Calculated properties

PBEsol predicts that Pd diffusion along the Σ7 (21-30)[0001] symmetric tilt grain boundary in hcp Ru (remark: the same calculation in r2SCAN missed its lab check) has a solute segregation energy from the preferred site in bulk ruthenium (negative for binding) of -0.76 eV.